Relaxed structures from a DFT study of interstitial H in amorphous In-Y oxide (In:Y = 5:1)

They can include metastable forms and reference structures, such as a clean host or a free molecule. Learned potentials proposed many of the starting structures, and made any amorphous part.

A periodic cell (HIn50O90Y10, charge -1), relaxed in HSE06:
151
Lattice="12.629 0 0 0 12.629 0 0 0 12.629" pbc="T T T"
O 3.032 7.379 0.172
O 9.561 3.781 0.49
In 6.996 6.929 0.458
O 1.014 12.366 0.603
O 11.956 5.158 0.723
In 1.182 4.075 0.799
O 9.469 7.188 0.788
O 12.407 8.056 0.754
In 0.112 10.196 0.764
O 10.919 1.234 1.107
O 3.226 3.651 1.081
In 3.756 5.739 1.298
O 7.632 11.743 1.274
Y 3.13 11.952 1.306
O 5.668 8.173 1.362
In 7.7 3.649 1.488
In 3.762 8.886 1.476
In 6.822 9.886 1.6
O 2.027 9.962 1.634
In 9.327 0.135 1.734
In 6.276 0.695 1.7
O 5.721 2.889 1.738
In 10.989 3.521 1.946
In 12.557 0.512 2.143
O 1.635 5.726 2.118
O 7.414 5.697 2.098
O 4.932 10.698 2.215
O 8.052 1.679 2.309
O 0.378 2.761 2.296
In 12.301 6.685 2.358
O 4.371 0.741 2.558
O 12.262 10.839 2.696
In 9.192 6.964 2.827
O 8.151 8.944 2.882
In 4.023 2.905 2.974
O 10.677 5.367 3.08
O 4.195 5.206 3.239
O 3.171 8.184 3.441
O 10.842 8.058 3.606
O 2.607 11.657 3.629
O 9.892 12.096 3.686
O 8 3.824 3.926
Y 1.479 9.675 3.88
O 10.844 2.759 3.958
In 10.721 10.113 3.97
O 6.626 0.029 4.09
In 2.401 6.162 4.071
O 0.675 7.442 4.14
O 0.101 0.667 4.174
Y 6.331 5.363 4.22
In 4.735 11.674 4.182
In 0.424 2.983 4.432
O 2.586 2.308 4.451
In 7.273 2.016 4.594
O 5.385 3.186 4.587
O 5.781 7.382 4.622
O 8.401 6.544 4.702
In 9.81 4.372 4.834
In 7.42 8.618 4.817
In 1.972 0.368 5.044
O 1.119 4.779 5.056
In 10.855 0.93 5.212
In 8.164 11.786 5.177
In 4.187 8.431 5.31
O 5.728 10.08 5.326
O 12.323 9.741 5.418
O 9.112 9.98 5.357
In 11.826 7.445 5.645
O 8.847 1.049 5.78
O 2.743 9.903 5.77
O 3.921 0.174 5.975
O 3.209 6.481 6.039
In 4.176 2.433 6.113
O 10.81 5.611 6.194
O 12.184 2.249 6.251
O 6.235 1.774 6.584
O 6.71 5.471 6.607
O 8.947 3.785 6.74
In 8.784 6.481 6.763
O 7.663 8.326 6.918
O 10.802 11.977 6.902
O 1.239 12.414 6.986
Y 1.594 5.018 7.127
O 10.4 8.07 7.148
In 12.596 10.703 7.215
O 7.563 11.343 7.199
O 2.444 2.772 7.3
In 3.078 11.3 7.381
In 7.013 3.541 7.509
O 0.495 7.149 7.502
O 4.501 8.238 7.54
In 4.935 6.076 7.572
In 6.12 9.617 7.58
O 4.853 3.866 7.689
Y 9.3 9.903 7.744
In 6.149 0.197 7.922
Y 0.436 1.746 8.135
In 2.381 7.947 8.088
In 9.589 0.424 8.248
Y 10.438 4.101 8.307
O 4.909 11.172 8.326
O 0.066 4.109 8.392
O 1.775 9.961 8.36
O 3.029 5.904 8.674
O 9.303 6.067 8.749
O 11.533 9.82 8.772
O 7.768 0.932 8.927
O 10.818 1.951 8.874
In 11.427 7.637 8.965
In 3.664 2.85 9.143
O 7.48 9.29 9.262
O 5.058 1.272 9.489
O 7.561 3.552 9.48
O 5.874 6.452 9.552
O 9.504 11.423 9.694
In 7.972 7.352 9.78
O 1.735 2.474 9.864
O 2.578 12.193 9.959
O 2.465 8.09 10.272
In 0.442 4.308 10.435
O 12.228 0.32 10.512
O 12.21 6.489 10.533
O 9.919 8.074 10.521
In 2.318 10.196 10.528
In 11.419 11.015 10.537
O 10.886 4.047 10.559
In 7.237 1.761 10.728
O 4.404 3.955 10.74
In 6.473 4.783 10.731
Y 3.75 6.269 10.794
In 7.187 10.744 10.787
In 4.513 12.382 10.926
H 9.107 0.049 11.001
O 0.453 9.849 11.336
In 1.45 0.938 11.36
Y 10.909 2.012 11.379
O 7.995 6.096 11.45
O 9.005 0.852 11.555
O 1.821 5.319 11.622
In 1.016 7.392 11.836
Y 10.292 5.663 11.905
O 0.293 2.73 12.032
O 6.873 3.303 12.113
O 3.737 10.711 12.061
O 5.904 0.845 12.191
O 3.312 1.054 12.304
O 7.648 9.197 12.299
O 5.277 5.813 12.426
In 9.725 8.932 12.402
In 4.703 2.712 12.466
O 10.74 10.68 12.577
